Computed values

DFT (PBEsol) predicts that HfO2:Ba (Pca2₁, 6.25% cation-site substitution, 3.12% of O sites vacant for charge balance) (0 GPa, Hf30Ba2O62 quasirandom supercell, single configuration, single domain, 1-axis on the long axis, 3-axis on the polarization vector as defined from cubic fluorite) (remark: not checked against measurements) has a piezoelectric stress constant e33 of -1.43 C/m2, a piezoelectric stress constant e31 of -1.56 C/m2, a piezoelectric stress constant e32 of -1.76 C/m2, a piezoelectric stress constant e15 of -0.33 C/m2 and a piezoelectric stress constant e24 of 0.46 C/m2.
HSE06 (partly with r2SCAN force constants) + T-matrix and Boltzmann transport predicts that F on O's site in monoclinic HfO2 (P21/c) (threefold O site, charge -1, no free-carrier scattering, averaged over directions) (remark: the same calculation in r2SCAN missed its lab check on dopants that give free carriers; the defect's scattering is probably a little low; the change in the bonds probably reaches beyond the atoms calculated; the host's anharmonic force constants fit less well than usual) has a critical defect concentration for a 10% drop in κ_L at 300 K of 8.3e+19 cm^-3.
HSE06 hybrid DFT gives a silicon–nitrogen divacancy (V_Si–V_N) in β-Si3N4 (charge +1, spin 1, on the N site with 3 Si at a mean 1.73 Å, about C1 symmetry, nucleus: N with 2 Si at 1.69 to 1.70 Å, with the most spin) a ¹⁴N isotropic hyperfine coupling constant of 20.7 MHz, a dipolar hyperfine coupling T of ¹⁴N (A∥ = A_iso + 2T) of 18.0 MHz, a C_Q(¹⁴N) of 5.14 MHz, an EFG asymmetry parameter η of 0.57, an integrated spin magnetization in the atom's Voronoi volume of 0.805 electrons and a s-projected spin magnetization within the atom's PAW sphere of 0.025 electrons.
B3LYP-D4/C-PCM predicts that the second transition state in the aqueous cleavage of the Ga-O bond of [Ga(OH)3-OSi(OH)3]⁻ (a cluster model of a silicate of Ga) by HF with H3O⁺ (3 further explicit waters, etchant at 1 mol/L, its parts already together, a path on which the metal first binds the new group; at this point: H transfer) has a Ga–O(leaving group) distance of 1.988 Å and a magnitude of the imaginary wavenumber of 593 cm-1.
r2SCAN+rVV10 predicts that the restructured bare (010) surface of β-Ga2O3 following adsorption of 0.7 molecules of HBr per square nanometer (1.37 nm² surface cell) has a shift of the vacuum level from the unmodified surface, relative to the potential deep in the slab of -0.29 eV.
r2SCAN-D4//ωB97X-D3(BJ) predicts that the gas-phase dissociative electron attachment e⁻ + MeNHNH2 → N2H3 + CH3⁻ (parent molecule: methylhydrazine) (remark: not checked against measurements) has a thermodynamic energy threshold E_thr at 0 K of 2.52 eV.
transition-state theory on rev-vdW-DF2//r2SCAN+rVV10 gives the reaction [C2H2N3]* + Hf(NMe2)4 → NMe2* + [C2H2N3]Hf(NMe2)3 (Hf(NMe2)4 = tetrakis(dimethylamido)hafnium) at a full inhibitor layer of 1,2,4-triazole (bound by triazole + OH* → C2H2N3* + H2O; 3.4 per nm²), less one molecule per cell, on a-SiO2 (4.1 OH/nm²) (supercell area 1.45 nm², p_gas = 10 Pa) (remark: not checked against measurements; one patch of a glass that a learned potential made; the slab has a lower form; with estimated vibrations) a common logarithm of the net per-site reaction rate in s⁻¹ at 150 °C, competition from other reactions ignored of -0.3, a common logarithm of the net per-site reaction rate in s⁻¹ at 250 °C, competition from other reactions ignored of -1.3 and a common logarithm of the net per-site reaction rate in s⁻¹ at 350 °C, competition from other reactions ignored of -1.9.
PBE0-D3(BJ) predicts that the gas-phase reaction Bi(CF3)Cl2 → BiCl2 + CF3 (remark: not checked against measurements) has a bond dissociation enthalpy (BDE) at 298 K of 174.4 kJ mol⁻¹ and a ΔS_rxn at 298 K and 1 bar of 172 J/(mol K).